First-principles data

## InVO4 (P-1)
r2SCAN+rVV10 results
magnetization M: 0.00 μB/atom

## AuZr (#123)
r2SCAN results
magnetization M: 0.00 μB/atom

## Cu₇Se₄ (#35)
r2SCAN results
magnetization M: 0.00 μB/atom

## CuDyPbSe₃ (#62)
r2SCAN results
remark: 4f moments left out
magnetization M: 0.00 μB/atom